Simulation summary

compound & space group & functional & remark & mixing energy relative to Cr$_{2}$FeAl and Re$_{2}$FeAl in the Pmmm structure [meV/atom] \\
\hline
Cr3ReFe2Al2 & Fmmm & optB88-vdW & doubtful: it includes the strain energy of another functional's geometry & -22.49 \\